Computed values

The neutral point defect Cu(i) in Be1 Cd1 S1 Se1 (Pmm2) (32-atom supercell, referenced to the pure elements) was studied in SevenNet-l3i5 (machine-learned potential), where its formation energy equals 0.90 eV.

Within PBE, the neutral point defect Sn(Se) in S3 Se1 Sn1 Ti1 (Ima2) (24-atom supercell, referenced to the pure elements) is found to have a formation energy of 0.25 eV.

Within r2SCAN, the neutral point defect O(i) in ordered MgIn0.5Ga1.5O4 (R-3m) (28-atom supercell, referenced to the pure elements) (remark: doubtful: it includes the strain energy of another functional's geometry) is found to have a formation energy of 1.96 eV.

The neutral point defect Al(P) (next to 4 Al) in aluminum gallium phosphide (Al2GaP3) (P3m1) (24-atom supercell, referenced to the pure elements) was studied in rSCAN (remark: doubtful: it includes the strain energy of another functional's geometry), where its formation energy equals 4.27 eV.

The neutral point defect V(Mo) (site 2 of 3) in ordered W0.25Mo0.75S2 (Pmm2) (24-atom supercell, referenced to the pure elements) was studied in PBE+D3(BJ), where its formation energy equals 6.75 eV.

Within PBEsol, the neutral point defect V(Mg) in magnesium chromium oxide (MgCr2O4) (I41/amd) (28-atom supercell, referenced to the pure elements) is found to have a formation energy of 5.03 eV.

Within rev-vdW-DF2, the neutral point defect V(Se) in ordered MoSSe0.5Te0.5 (P3m1) (24-atom supercell, referenced to the pure elements) is found to have a formation energy of 3.01 eV.

A neutral Ir-on-Ti antisite in TiRuIrAl (Cmm2) (under +3.6% of biaxial strain in the (110) plane, 32-atom cell, from the pure elements) was studied in PBE (remark: doubtful: it includes the strain energy of another functional's geometry), where its formation energy equals 2.21 eV.

Within revPBE, the neutral point defect Mg(Zn) (site 3 of 4) in magnesium zinc oxide (MgZn2O3) (Cm) (36-atom supercell, referenced to the pure elements) (remark: doubtful: it includes the strain energy of another functional's geometry) is found to have a formation energy of -2.39 eV.

The neutral point defect Ge(Mg) in Ge1 Mg1 N2 (R3m) (28-atom supercell, referenced to the pure elements) was studied in PBE (remark: doubtful: it includes the strain energy of another functional's geometry), where its formation energy equals 2.23 eV.

Within r2SCAN, the neutral point defect Ag(Ba) in Ag1 Ba2 Cu2 Na1 O4 (P-1) (30-atom supercell, referenced to the pure elements) (remark: doubtful: it includes the strain energy of another functional's geometry) is found to have a formation energy of 5.81 eV.

The neutral point defect V(Pd) in hafnium palladium silicide (HfPdSi) (Pnma) (24-atom supercell, referenced to the pure elements) was studied in PBE, where its formation energy equals 2.71 eV.

The neutral point defect Cd(i) in cadmium selenide (CdSe) (Cmc21) (32-atom supercell at -0.8% equibiaxial strain parallel to (11-20), Cd-rich growth conditions) was studied in PBEsol, where its formation energy equals 1.72 eV.

Within PBE, a neutral Sn-on-Ge antisite (site 2 of 3) in SnGe7 (I-42m) (32-atom cell, Sn-rich) is found to have a formation energy of 0.24 eV.

The neutral point defect Ga(In) (site 2 of 4) in indium gallium aluminum phosphide (In4GaAlP6) (P1) (36-atom supercell, referenced to the pure elements) was studied in r2SCAN (remark: doubtful: it includes the strain energy of another functional's geometry), where its formation energy equals -0.29 eV.

The neutral point defect V(O) (3-fold site) in monoclinic HfO2 (P21/c) (supercell size: 24 atoms, chemical potential limit: Hf-rich) was studied in r2SCAN+D3(BJ) (remark: doubtful: it includes the strain energy of another functional's geometry), where its formation energy equals 1.20 eV.

Within PBE, the neutral point defect H(i) in ordered Ba0.5Sr0.5TiO3 (P4/mmm) (30-atom supercell, referenced to the pure elements) is found to have a formation energy of 2.62 eV.

The neutral point defect Cu(i) in ordered Sn0.5Si0.5C (P63mc) (32-atom supercell, referenced to the pure elements) was studied in PBEsol, where its formation energy equals 3.98 eV.

Within PBE, the neutral point defect Al(i) in gallium aluminum arsenide (GaAl2As3) (Imm2) (30-atom supercell, referenced to the pure elements) (remark: doubtful: it includes the strain energy of another functional's geometry) is found to have a formation energy of 3.37 eV.

Within PBE, the neutral point defect S(Te) in a sheet of S1 Te2 Y2 (35-atom supercell, referenced to the pure elements) is found to have a formation energy of -1.25 eV.

A neutral Ni vacancy in LiAlNi4Se8 (I-4m2) (28-atom cell, from the pure elements) was studied in r2SCAN, where its formation energy equals 1.91 eV.

Within PET-OMat-S (machine-learned potential), the neutral point defect Al(i) in indium gallium aluminum nitride (InGa2Al3N6) (P3m1) (48-atom supercell, referenced to the pure elements) is found to have a formation energy of 5.17 eV.

The neutral point defect V(Zn) (site 1 of 2) in cadmium zinc selenide (CdZn2Se3) (P63mc) (48-atom supercell, referenced to the pure elements) was studied in PBEsol (remark: doubtful), where its formation energy equals 2.99 eV.

The neutral point defect V(Cs) in cesium silver bismuth fluoride (Cs2AgBiF6) (Fm-3m) (30-atom supercell, referenced to the pure elements) was studied in r2SCAN, where its formation energy equals 4.46 eV.

The neutral point defect V(P) in niobium phosphide (NbP) (I41md) (supercell size: 36 atoms, chemical potential limit: P-rich) was studied in PBEsol (remark: doubtful), where its formation energy equals 4.32 eV.

A neutral In-on-P antisite in wurtzite InP (P63mc) (36-atom cell, In-rich) was studied in PBE (remark: doubtful), where its formation energy equals 2.01 eV.

The neutral point defect V(Al) (site 1 of 2) in aluminum indium gallium nitride (Al4In7GaN12) (P3m1) (24-atom supercell, referenced to the pure elements) was studied in PBEsol+D3(BJ) (remark: doubtful: it includes the strain energy of another functional's geometry), where its formation energy equals 8.48 eV.

Within r2SCAN, the neutral point defect V(Ge) in C3 Ge1 Si4 (Pmm2) (32-atom supercell, referenced to the pure elements) is found to have a formation energy of -0.17 eV.

Measurements on Si (Fd-3m) find a vacancy formation energy of 3.6 eV (error 0.2 eV). Within PBE, the neutral point defect V(Si) in Si (54-atom supercell, referenced to the pure elements) is found to have a formation energy of 3.35 eV.

A neutral Te vacancy (next to 3 Mo) in WMoTe4 (P-6m2) (24-atom cell, from the pure elements) was studied in PET-OMAD-S (machine-learned potential) (remark: doubtful: it includes the strain energy of another functional's geometry), where its formation energy equals 2.90 eV.

A neutral Si vacancy (site 1 of 4) in Si4Ge3Sn (Pmm2) (32-atom cell, from the pure elements) was studied in LDA (remark: doubtful), where its formation energy equals 2.93 eV.

Within r2SCAN, the neutral point defect Si(Co) in CaF2-type CoSi2 (supercell size: 24 atoms, chemical potential limit: Si-rich) (remark: doubtful: it includes the strain energy of another functional's geometry) is found to have a formation energy of 0.78 eV.